Computed values

r2SCAN ΔSCF run on monoclinic HfO2 (P21/c), hydrogen interstitial, charge -1, atom: Hf with 1 H at 1.99 Å and 7 O at 2.05 to 2.31 Å, 2.0 Å from the defect (remark: such values missed their lab check, which had only other elements; the frozen core may make Hf's shifts 10 to 20% too large) finished: change in hafnium 4f binding energy from its perfect-crystal value = -0.53 eV, Hf 4f BE shift due to initial-state effects, relative to the perfect lattice = -0.37 eV, final-state relaxation contribution to the Hf 4f BE shift from the perfect-lattice value = -0.16 eV
PBEsol ΔSCF on r2SCAN geometries run on amorphous HfO2 sandwiched between TiN(001) electrodes with 5.2 additional O atoms/nm², Hf atom (bonded to 7 O at 2.04 to 2.35 Å; 2.8 Å from the defect's centre; 3.5 Å into the amorphous HfO2 from the electrode's outer plane) at H on O's site (2.6 Å into the amorphous HfO2 from the electrode's outer plane) in a stack (remark: atoms' shifts narrowly missed their lab check; one small model of the interface; the stack has a lower, rebuilt form; atoms move off their sites; a final state screened by an electron from the metal, up to 1 eV under the poorly screened one; the shift's zero is unsure by a few tenths of an eV; the frozen core made Hf's shifts 21% too large in test molecules) finished: E_B(Hf 4f) − ⟨E_B⟩(Hf 4f in defect-free amorphous HfO2, 3–5.5 Å from the metal) = 0.48 eV, initial-state term of ΔE_B(Hf 4f) relative to the mean E_B at 3–5.5 Å from the metal in defect-free amorphous HfO2 = 0.67 eV, total minus initial-state Hf 4f binding-energy shift, both referenced to the average 3–5.5 Å from the metal in amorphous HfO2 without the defect = -0.19 eV
r2SCAN ΔSCF on HSE06 geometries run on HfO2 on SiO2 (both amorphous), Hf atom (bonded to 6 O at 1.95 to 2.59 Å; 4.6 Å from the defect's centre; 1.7 Å into the amorphous HfO2 from the interface) at interstitial H (charge +1; 1.7 Å into the amorphous SiO2 from the interface) in a stack (remark: atoms' shifts narrowly missed their lab check; one small model of the interface; the frozen core made Hf's shifts 21% too large in test molecules) finished: Hf 4f core-electron binding energy shift (ΔCEBE), zeroed at the interior average of the amorphous HfO2 film without the defect = 0.49 eV